Computed values

According to GGA-PBE, the (110) surface of Li3PS2Se2 (Fmm2) (5.8 Å film) has an ionization energy of 5.45 eV.
According to GGA-PBEsol, RuCuAl$_2$ (P4/mmm, No. 123) has a formation energy of -0.51 eV per atom.
At the GGA-PBEsol level, K$_2$NaN$_9$ (C2/m, No. 12) shows a mean distance from Na to its 6 nearest neighbours of 2.541 Å and a mean distance from K to its 6 nearest neighbours of 2.815 Å.
At the MACE-MPA-0 (machine-learned potential) level, a (100)-oriented surface of ScAlO$_3$ (scandium aluminate) (C2/m, No. 12) (t$_{film}$ = 12.3 Å) shows a surface energy of 0.51 J/m².
At the r²SCAN level, a neutral Zr interstitial in ZrGeO4 (P4/nbm) (24-atom cell) shows a computed widest gap near the Fermi level of 2.269 eV and a computed gap between filled and empty levels of 0.842 eV.
According to PET-OMAD-S (machine-learned potential), a (010)-oriented Si$_4$C$_3$Ge surface (Cm, No. 8) (t$_{film}$ = 8.1 Å) has a surface energy of 1.25 J/m².
At the SCAN level, Hg$_3$Bi$_2$S$_2$Cl$_8$ (C2/m, No. 12) (remark: doubtful: it includes the strain energy of another functional's geometry) shows a formation energy of -0.81 eV per atom.
According to PBE+D3(BJ), GeSiS$_4$ (I-4, No. 82) (remark: doubtful: it includes the strain energy of another functional's geometry) has a formation energy of -0.58 eV per atom.